{"formula": "Mn3 O4 Sr1", "sg": "#152", "xc": "r2SCAN+U", "volumetric mass density [g/cc]": 4.65, "decomposition energy ΔE_d (compound minus competing phases) [meV/atom]": 55}
{"formula": "LiNiB6", "sg": "Cmce", "case": "no spin", "xc": "r²SCAN", "volumetric mass density [g/cc]": 3.37, "crystal binding energy relative to isolated atoms [eV atom⁻¹]": 5.40}
{"formula": "As3 P1 Sn2 Zn2", "sg": "#17", "xc": "r2SCAN+rVV10", "volumetric mass density [g/cc]": 5.33, "decomposition energy ΔE_d (compound minus competing phases) [meV/atom]": 4, "crystal binding energy relative to isolated atoms [eV atom⁻¹]": 3.13}
{"formula": "Cs2KLi2I5", "sg": "Pnma", "xc": "r²SCAN", "volumetric mass density [g/cc]": 3.71, "crystal binding energy relative to isolated atoms [eV atom⁻¹]": 2.75}
{"formula": "Al1 Ta1 V2", "sg": "#225", "xc": "r²SCAN", "volumetric mass density [g/cc]": 8.32, "crystal binding energy relative to isolated atoms [eV atom⁻¹]": 5.54}
{"formula": "Na3Os2Sb5", "sg": "Pc", "case": "no spin", "xc": "r²SCAN", "volumetric mass density [g/cc]": 7.38, "crystal binding energy relative to isolated atoms [eV atom⁻¹]": 3.38}
{"formula": "O3 Pd1 Ti1", "sg": "#148", "xc": "r2SCAN+U", "volumetric mass density [g/cc]": 5.92, "decomposition energy ΔE_d (compound minus competing phases) [meV/atom]": 215}
{"formula": "trigermanium tetranitride (Ge3N4)", "sg": "#220", "xc": "r²SCAN", "volumetric mass density [g/cc]": 5.77, "decomposition energy ΔE_d (compound minus competing phases) [meV/atom]": 58, "crystal binding energy relative to isolated atoms [eV atom⁻¹]": 4.50, "experimental value": "Ge3N4 (rhombohedral, R-3): density = 5.25 g/cm³ (pycnometry)"}
{"formula": "Bi2 Cs1 O6 V1", "sg": "#2", "xc": "r2SCAN+rVV10", "volumetric mass density [g/cc]": 5.85, "decomposition energy ΔE_d (compound minus competing phases) [meV/atom]": 35, "crystal binding energy relative to isolated atoms [eV atom⁻¹]": 4.74}
{"formula": "Bi1 Cr2 Si1", "sg": "#129", "xc": "r2SCAN+rVV10", "volumetric mass density [g/cc]": 8.16, "decomposition energy ΔE_d (compound minus competing phases) [meV/atom]": 127, "crystal binding energy relative to isolated atoms [eV atom⁻¹]": 3.75, "density of states at the Fermi energy [per eV per atom]": 0.28}
{"formula": "Co2 Nb1 Si1", "sg": "#194", "xc": "r²SCAN", "volumetric mass density [g/cc]": 7.91, "decomposition energy ΔE_d (compound minus competing phases) [meV/atom]": 86, "crystal binding energy relative to isolated atoms [eV atom⁻¹]": 5.57, "density of states at the Fermi energy [per eV per atom]": 0.66}
{"formula": "La7 Mo7 O30", "sg": "#148", "xc": "r2SCAN+U", "volumetric mass density [g/cc]": 6.09, "decomposition energy ΔE_d (compound minus competing phases) [meV/atom]": 1}
{"formula": "Cu1 Pd1 Te3", "sg": "#156", "case": "treated as non-magnetic", "xc": "r2SCAN+rVV10", "volumetric mass density [g/cc]": 7.22, "crystal binding energy relative to isolated atoms [eV atom⁻¹]": 3.40, "density of states at the Fermi energy [per eV per atom]": 0.335}
{"formula": "Ag1 Ga1 Nb2 S5", "sg": "#29", "xc": "r2SCAN+rVV10", "volumetric mass density [g/cc]": 5.06, "decomposition energy ΔE_d (compound minus competing phases) [meV/atom]": 44, "crystal binding energy relative to isolated atoms [eV atom⁻¹]": 4.89}
{"formula": "Mn2WO4", "sg": "Fd-3m", "xc": "r2SCAN+U", "volumetric mass density [g/cc]": 6.93, "decomposition energy ΔE_d (compound minus competing phases) [meV/atom]": 212}
{"formula": "Ge1 P4 Sn1", "sg": "#55", "xc": "r²SCAN", "volumetric mass density [g/cc]": 3.58, "decomposition energy ΔE_d (compound minus competing phases) [meV/atom]": 79, "crystal binding energy relative to isolated atoms [eV atom⁻¹]": 3.40}
{"formula": "Dy1 Mn2 Si2", "sg": "#139", "xc": "r²SCAN", "volumetric mass density [g/cc]": 6.94, "decomposition energy ΔE_d (compound minus competing phases) [meV/atom]": -55, "density of states at the Fermi energy [per eV per atom]": 0.38}
{"formula": "ZrTa5C2", "sg": "P4mm", "xc": "r²SCAN", "volumetric mass density [g/cc]": 13.81, "decomposition energy ΔE_d (compound minus competing phases) [meV/atom]": 112, "crystal binding energy relative to isolated atoms [eV atom⁻¹]": 8.01, "density of states at the Fermi energy [per eV per atom]": 0.57}
{"formula": "Ni2 S4 Sc1", "sg": "#12", "xc": "r²SCAN", "volumetric mass density [g/cc]": 4.01, "decomposition energy ΔE_d (compound minus competing phases) [meV/atom]": 109, "crystal binding energy relative to isolated atoms [eV atom⁻¹]": 4.56, "density of states at the Fermi energy [per eV per atom]": 0.41}
{"formula": "Ag1 Bi2 Rb1 Sn1", "sg": "#164", "xc": "r²SCAN", "volumetric mass density [g/cc]": 6.80, "decomposition energy ΔE_d (compound minus competing phases) [meV/atom]": 24, "crystal binding energy relative to isolated atoms [eV atom⁻¹]": 2.48, "density of states at the Fermi energy [per eV per atom]": 0.17}
{"formula": "ScTiMn3Fe", "sg": "C2/m", "xc": "r²SCAN", "volumetric mass density [g/cc]": 5.88, "decomposition energy ΔE_d (compound minus competing phases) [meV/atom]": 78, "crystal binding energy relative to isolated atoms [eV atom⁻¹]": 3.92, "density of states at the Fermi energy [per eV per atom]": 0.71}
{"formula": "Ba1 Ga3 La5", "sg": "#62", "xc": "r²SCAN", "volumetric mass density [g/cc]": 6.29, "decomposition energy ΔE_d (compound minus competing phases) [meV/atom]": 57, "crystal binding energy relative to isolated atoms [eV atom⁻¹]": 3.79, "density of states at the Fermi energy [per eV per atom]": 0.83}
{"formula": "Ge1 N4 Zr2", "sg": "#227", "xc": "r²SCAN", "volumetric mass density [g/cc]": 5.93, "decomposition energy ΔE_d (compound minus competing phases) [meV/atom]": 175, "crystal binding energy relative to isolated atoms [eV atom⁻¹]": 6.00, "density of states at the Fermi energy [per eV per atom]": 0.12}
{"formula": "Fe1 Mn1 O6 V2", "sg": "#1", "xc": "r2SCAN+U", "volumetric mass density [g/cc]": 4.88, "decomposition energy ΔE_d (compound minus competing phases) [meV/atom]": 19}
{"formula": "ScVGe", "sg": "I4/mmm", "xc": "r²SCAN", "volumetric mass density [g/cc]": 5.26, "crystal binding energy relative to isolated atoms [eV atom⁻¹]": 4.90, "density of states at the Fermi energy [per eV per atom]": 0.455}
{"formula": "Al2 C1", "sg": "#14", "xc": "r²SCAN", "volumetric mass density [g/cc]": 2.85, "decomposition energy ΔE_d (compound minus competing phases) [meV/atom]": 47, "crystal binding energy relative to isolated atoms [eV atom⁻¹]": 5.06, "density of states at the Fermi energy [per eV per atom]": 0.09}
{"formula": "As2 Cr2 Mn1", "sg": "#12", "xc": "r2SCAN+rVV10", "volumetric mass density [g/cc]": 6.38, "crystal binding energy relative to isolated atoms [eV atom⁻¹]": 3.72, "density of states at the Fermi energy [per eV per atom]": 0.507}
{"formula": "magnesium metastannate (MgSnO3)", "sg": "#12", "case": "treated as non-magnetic", "xc": "r²SCAN", "volumetric mass density [g/cc]": 5.18, "crystal binding energy relative to isolated atoms [eV atom⁻¹]": 4.94}
{"formula": "Ge1 In2 Se5", "sg": "#62", "xc": "r2SCAN+rVV10", "volumetric mass density [g/cc]": 5.03, "decomposition energy ΔE_d (compound minus competing phases) [meV/atom]": 124, "crystal binding energy relative to isolated atoms [eV atom⁻¹]": 3.27}
{"formula": "Ge1 Mn1 Nb1", "sg": "#189", "xc": "r²SCAN", "volumetric mass density [g/cc]": 7.93, "decomposition energy ΔE_d (compound minus competing phases) [meV/atom]": -58, "crystal binding energy relative to isolated atoms [eV atom⁻¹]": 4.95, "density of states at the Fermi energy [per eV per atom]": 0.57}
{"formula": "2H-barium manganese trioxide", "sg": "#194", "xc": "r²SCAN", "volumetric mass density [g/cc]": 5.88, "decomposition energy ΔE_d (compound minus competing phases) [meV/atom]": -29, "crystal binding energy relative to isolated atoms [eV atom⁻¹]": 5.38, "experimental value": "BaMnO3 (β, hexagonal, P63/mmc): density = 6.07 g/cm³ (pycnometry)"}
{"formula": "silver metaborate (AgBO2)", "sg": "#119", "xc": "r²SCAN", "volumetric mass density [g/cc]": 6.40, "decomposition energy ΔE_d (compound minus competing phases) [meV/atom]": 217, "crystal binding energy relative to isolated atoms [eV atom⁻¹]": 5.15}